First-principles data

In2Sn [I4/mmm] was studied in r2SCAN, where its ρλ product along the least favorable axis equals 8.99 ×10⁻¹⁶ Ω m².

TiCo2Ga5 [I4/mmm] was studied in r2SCAN, where its ρλ product along the least favorable axis equals 29.5 ×10⁻¹⁶ Ω m² and its spin polarization P of the electric current equals -8 %.

YCo3Ge2 [P6/mmm] was studied in r2SCAN, where its ρλ product along the least favorable axis equals 35.5 ×10⁻¹⁶ Ω m².

La2Pt3CuSb4 [P-4m2] was studied in r2SCAN, where its ρλ product along the least favorable axis equals 44.5 ×10⁻¹⁶ Ω m².

Yb2PtGe6 [Amm2] was studied in r2SCAN, where its ρλ product along the least favorable axis equals 47.1 ×10⁻¹⁶ Ω m².

CaNb2Rh3 [P4/mmm] was studied in r2SCAN, where its ρλ product along the least favorable axis equals 35.5 ×10⁻¹⁶ Ω m².

Cu2Cr3TiS8 [R-3m] was studied in r2SCAN, where its ρλ product along the least favorable axis equals 52.1 ×10⁻¹⁶ Ω m² and its spin polarization P of the electric current equals 50 %.

HfNb3Ru4 [Pmmm] was studied in r2SCAN, where its ρλ product along the least favorable axis equals 16.9 ×10⁻¹⁶ Ω m² and its spin polarization P of the electric current equals 6 %.

Co2Ni7 [P-31m] was studied in r2SCAN, where its ρλ product along the least favorable axis equals 9.81 ×10⁻¹⁶ Ω m² and its spin polarization P of the electric current equals 70 %.

Within r2SCAN, Sc3Ni4As4 [Immm] is found to have a ρλ product along the least favorable axis of 37.9 ×10⁻¹⁶ Ω m².

Ba3Au2In3 [Cmcm] was studied in r2SCAN, where its ρλ product along the least favorable axis equals 33.1 ×10⁻¹⁶ Ω m².

YMg2Pd4In [R-3m] was studied in r2SCAN, where its ρλ product along the least favorable axis equals 14.0 ×10⁻¹⁶ Ω m².

Within r2SCAN, Sc2ZrAs2 [P4/mbm] is found to have a ρλ product along the least favorable axis of 33.3 ×10⁻¹⁶ Ω m².

Gd2Sc2Ge2O [I4/mmm] was studied in r2SCAN, where its ρλ product along the least favorable axis equals 52.6 ×10⁻¹⁶ Ω m² and its spin polarization P of the electric current equals 49 %.

MnSc3S6 [R3] was studied in r2SCAN, where its ρλ product along the least favorable axis equals 70.0 ×10⁻¹⁶ Ω m² and its spin polarization P of the electric current equals 100 %.

Within r2SCAN, Nb2ZnIn [I4/mmm] is found to have a ρλ product along the least favorable axis of 23.0 ×10⁻¹⁶ Ω m².

Sc3InS [Pnma] was studied in r2SCAN, where its ρλ product along the least favorable axis equals 123 ×10⁻¹⁶ Ω m².

Within r2SCAN, Y2PtGe2 [P4/mbm] is found to have a ρλ product along the least favorable axis of 36.8 ×10⁻¹⁶ Ω m².

Within r2SCAN, Y2MnRh3Ge4 [P-4m2] is found to have a ρλ product along the least favorable axis of 66.0 ×10⁻¹⁶ Ω m².

Within r2SCAN, NbVMn2 [P4/mmm] is found to have a ρλ product along the least favorable axis of 9.25 ×10⁻¹⁶ Ω m² and a spin polarization P of the electric current of 7 %.

Within r2SCAN, Ca5Ag2Sn5 [C2/m] is found to have a ρλ product along the least favorable axis of 26.7 ×10⁻¹⁶ Ω m².

Sc4SbAs2Se [P2/m] was studied in r2SCAN, where its ρλ product along the least favorable axis equals 25.2 ×10⁻¹⁶ Ω m².

Within r2SCAN, Ta4FeNi [P4/mcc] is found to have a ρλ product along the least favorable axis of 16.1 ×10⁻¹⁶ Ω m² and a spin polarization P of the electric current of 24 %.

Ru2HfSb [P4/mmm] was studied in r2SCAN, where its ρλ product along the least favorable axis equals 36.9 ×10⁻¹⁶ Ω m².